First-principles data

Compound & System & Theory & Remark & Result \\
\hline
slab model of the antipolar orthorhombic Pbca Hf0.5Zr0.5O2 (100) surface (free-standing, 6 cation layers) & indices based on a 10.0 × 5.2 × 5.1 Å unit cell, layered Hf/Zr ordering, bare surfaces & HSE06 on r2SCAN+rVV10 geometries & not checked against measurements; the k-mesh can miss a band edge & average ionization potential of the two surfaces 8.12 eV; mean of the top- and bottom-surface EAs 2.88 eV; calculated band gap E_g (counting any surface states) 5.24 eV \\
free-standing (111) slab of monoclinic (P21/c) ZrO2 with 5 cation layers & 1 HF adsorbed on each surface per 49 Å² cell & one-shot HSE06 on r2SCAN+rVV10 orbitals and geometries & this method missed its lab check; sensitive to the arrangement of H; the k-mesh can miss a band edge & ionization energy from the bulk VBM averaged over both surfaces 8.38 eV \\